First-principles data

At the r2SCAN + SOC level, holes in tetragonal In₃Ru (P4₂/mnm, no. 136) (remark: The undoped crystal's own electrons and holes change the coefficient by 10 μV/K or more up to 10¹⁹ per cm³ at 600 K and up to 10²⁰ at 900 K, and the second set's often at heavier doping and lower temperature too. Those values hang on the gap, and on giving electrons and holes the same relaxation time. HSE06 gives these bands a gap of 0.56 eV) shows a thermoelectric power at room temperature and a carrier density of 1e+18 cm⁻³ of 502 uV/K, a thermoelectric power at room temperature and a carrier density of 1e+19 cm⁻³ of 307 uV/K, a thermoelectric power at room temperature and a carrier density of 1e+20 cm⁻³ of 135 uV/K and a thermoelectric power at room temperature and a carrier density of 1e+21 cm⁻³ of 54 uV/K.
According to r2SCAN + SOC, holes in SrRh2Ga2 (Fddd) (remark: The undoped crystal's own electrons and holes change the coefficient by 10 μV/K or more up to 10¹⁹ per cm³ at 300 K, up to 10²⁰ at 600 K and up to 10²¹ at 900 K, and the second set's often at heavier doping and lower temperature too. Those values, of which some even have their sign reversed, hang on the gap, and on giving electrons and holes the same relaxation time. HSE06 gives these bands a gap of 0.05 eV) has a thermoelectric power at 600 K and a carrier density of 1e+18 cm⁻³ of -36 uV/K, a thermoelectric power at 600 K and a carrier density of 1e+19 cm⁻³ of -18 uV/K, a thermoelectric power at 600 K and a carrier density of 1e+20 cm⁻³ of 119 uV/K and a thermoelectric power at 600 K and a carrier density of 1e+21 cm⁻³ of 112 uV/K.
At the r2SCAN meta-GGA level, monoclinic Be₂ZnTe₃ (Cc, no. 9) shows a stiffness coefficient c11 of 109 GPa, a stiffness coefficient c12 of 32.7 GPa, a stiffness coefficient c13 of 25.7 GPa, a stiffness coefficient c22 of 110 GPa, a stiffness coefficient c23 of 25.8 GPa and a stiffness coefficient c33 of 115 GPa.
At the r2SCAN meta-GGA level, Ir3Ge7-type trimolybdenum heptaantimonide (remark: without LO-TO splitting) shows a highest Γ-point phonon frequency of 236 1/cm.
According to r2SCAN+rVV10, RuOCl2 (Immm) has a pressure derivative of the highest mode frequency of 13.2 cm-1/GPa, a γi of the highest-frequency mode of 0.56, a minimum Grüneisen coefficient of vibrational modes with wavenumbers of at least 50 cm-1 of 0.02 and a K of 29 GPa.
At the r2SCAN + SOC level, holes in trigonal PtRb₂C₂ (P3̄m1, no. 164) (remark: The undoped crystal's own electrons and holes change the coefficient by 10 μV/K or more up to 10¹⁹ per cm³ at 900 K, and the second set's often at heavier doping and lower temperature too. Those values hang on the gap, and on giving electrons and holes the same relaxation time. r2SCAN usually makes a gap too narrow. HSE06 gives these bands a gap of 1.49 eV) shows a thermoelectric power at 900 K and a carrier density of 1e+18 cm⁻³ of 276 uV/K, a thermoelectric power at 900 K and a carrier density of 1e+19 cm⁻³ of 525 uV/K, a thermoelectric power at 900 K and a carrier density of 1e+20 cm⁻³ of 340 uV/K and a thermoelectric power at 900 K and a carrier density of 1e+21 cm⁻³ of 134 uV/K.
At the r2SCAN meta-GGA level, orthorhombic ZnDy₂S₄ (Pnma, no. 62) shows a ν of the strongest IR band of 201 1/cm, an intensity of the strongest IR band of 656 km/mol, an IR intensity summed over all modes of 3115 km/mol and a frequency of the highest polar LO mode of 366 1/cm.
At the r2SCAN+rVV10 level, monoclinic TeSe₂ (C2, no. 5) shows a mean phonon frequency ⟨ω⟩ for Te atoms of 96 1/cm and a mean phonon frequency ⟨ω⟩ for Se atoms of 124 1/cm.
At the r2SCAN+U level, Mn2SnO4 (Imma) shows a Mn root mean square displacement (1D RMSD) at 0 K of 0.044 Å, a Sn root mean square displacement (1D RMSD) at 0 K of 0.031 Å and an O root mean square displacement (1D RMSD) at 0 K of 0.054 Å.
According to r2SCAN+U+rVV10, Co(HSeO3)2·2H2O (P21/c) has a phonon cut-off frequency ν_max of 3557 1/cm, a highest zone-centre LO frequency of 3557 1/cm, a phonon band centre of 828 1/cm, a Debye temperature θD from the average phonon frequency of 1588 K, a maximum phonon gap width Δω_max of 1542 1/cm and a ZPE of 154.0 meV atom⁻¹.
At the r2SCAN+rVV10 level, orthorhombic Cs₅GeAs₃ (Pnma, no. 62) (300 K) shows a 50% thermal conductivity accumulation frequency at 100 nm grain size of 20 1/cm and a 90% thermal conductivity accumulation frequency at 100 nm grain size of 76 1/cm.
At the r2SCAN meta-GGA level, tetragonal FeCuSr₂O₃S (P4/nmm, no. 129) shows a vibrational contribution to the free energy at 50 K of 45 meV atom⁻¹, a vibrational contribution to the free energy at 100 K of 43 meV atom⁻¹, a vibrational contribution to the free energy at 200 K of 28 meV atom⁻¹, a vibrational contribution to the free energy at 298 K of 5 meV atom⁻¹, a vibrational contribution to the free energy at 600 K of -108 meV atom⁻¹ and a vibrational contribution to the free energy at 1000 K of -316 meV atom⁻¹.